| crystal | system | method | remark | result |
|---|---|---|---|---|
| layer of (001)-oriented m-HfO2 with an amorphous SiO2 underlayer | O vacancy (charge +2; 3.4 Å into the amorphous SiO2 from the interface; nearest its centre are O at 2.5 Å, Si at 2.6 Å and O at 3.1 Å) in a stack | PBEsol on HSE06 geometries | atoms' shifts narrowly missed their lab check; one small model of the interface; atoms move off their sites | change in initial-state Si 2p binding energy caused by the defect at one atom 3.5 Å from its centre 1.10 eV; defect-induced chemical shift of the oxygen 1s binding energy (initial state, one atom, lower-valued of 2 environments at 3.6 Å from the defect centre) 0.54 eV; defect-induced initial-state O 1s binding-energy shift for one atom 3.6 Å from the defect center (higher-valued of 2 site types at that distance) 1.03 eV; defect-induced chemical shift of the oxygen 1s binding energy (initial state, one atom, lower-valued of 2 environments at 3.7 Å from the defect centre) 0.73 eV; defect-induced initial-state O 1s binding-energy shift for one atom 3.7 Å from the defect center (higher-valued of 2 site types at that distance) 1.36 eV; initial-state contribution to the defect-induced Si 2p binding-energy shift ΔE_B of an individual atom 3.8 Å from the defect center (algebraically 3rd highest of 3 distinct shifts at that distance) -0.08 eV |
| amorphous indium gallium oxide with an atomic In:Ga ratio of 1:5 | Ga atom (bonded to 4 O; 3.98 Å from the defect) at an O vacancy holding one H (charge -1; as H on metal; the missing O was bonded to 1 In and 2 Ga; nearest metals Ga at 1.8 Å, In at 2.1 Å, Ga at 2.1 Å, Ga at 3.4 Å and Ga at 3.6 Å) | r²SCAN | not checked against measurements; a learned potential made the glass; metals trap two of the electrons, and in HSE06 such forms are almost never as stable as charge +1; without the cell's charged background, about 0.2 eV higher per unit of positive charge; with the core hole its sign may differ | initial-state contribution to the Ga 1s binding energy shift from the average over Ga atoms in the defect-free film -0.48 eV; Ga 1s BE shift (initial state only, same atom, defective minus pristine) 0.02 eV |